a-SiCN:H with 21 at.% H (modeled as Si46N32C26H28), reaction Si-C + HF → Si-F + H-C of one molecule with one Si-C bond, at one 1.96 Å bond picked for a low transition state, with the attacked Si bonded to 1 N and 3 C, and the leaving C to 4 Si at angles of 85°, 110° and 132° to the bond by r2SCAN+rVV10 (remark: the glass is a bond-switching model; this glass's gap and easiest reactions may be those of defects) => zero-point contribution to the precursor-state energy (referenced to the gas-phase molecule and pristine glass) 0.06 eV, ZPE correction to the barrier measured from the separated reactants (free gas and empty glass) -0.03 eV, ZPVE contribution to the reaction energy ΔE_r (w.r.t. the gas-phase reactant and guest-free glass) 0.14 eV
amorphous SiC:H with a hydrogen content of 42 at.% (simulation cell Si40C44H60), reaction Si-Si + HCl → Si-Cl + H-Si of one molecule with one Si-Si bond, at one 2.39 Å bond picked as typical, with the attacked Si bonded to 1 H, 2 C and 1 Si, and the leaving Si to 2 C and 2 Si at angles of 95°, 115° and 130° to the bond by r2SCAN+rVV10 (remark: the glass is a bond-switching model) => zero-point contribution to the precursor-state energy (referenced to the gas-phase molecule and pristine glass) 0.06 eV, ZPVE contribution to the reaction energy ΔE_r (w.r.t. the gas-phase reactant and guest-free glass) 0.10 eV
porous organosilicate glass (SiCOH) with two methyl groups to three Si (modelled as Si27C18O45H54), reaction Si-CH3 + NH3 → Si-NH2 + CH4 of one molecule with one Si-CH3 bond, at one 1.84 Å bond picked for a low transition state, with the attacked Si bonded to 3 O and 1 C, and the leaving C to 3 H and 1 Si at angles of 109°, 112° and 112° to the bond by r2SCAN+rVV10 (remark: the glass is a bond-switching model) => zero-point contribution to the precursor-state energy (referenced to the gas-phase molecule and pristine glass) 0.04 eV, ZPE correction to the barrier measured from the separated reactants (free gas and empty glass) -0.04 eV, ΔE_ZPE for the reaction of the free gas with the empty glass, with the by-product removed to the gas phase 0.00 eV
amorphous Si40O70 (SiOₓ, x = 1.75), reaction Si-O + NH3 → Si-NH2 + H-O of one molecule with one Si-O bond, at one 1.63 Å bond picked as typical, with the attacked Si bonded to 3 O and 1 Si, and the leaving O to 2 Si at an angle of 147° to the bond by r2SCAN+rVV10 (remark: the glass is a bond-switching model; other bonds change too) => zero-point contribution to the precursor-state energy (referenced to the gas-phase molecule and pristine glass) 0.17 eV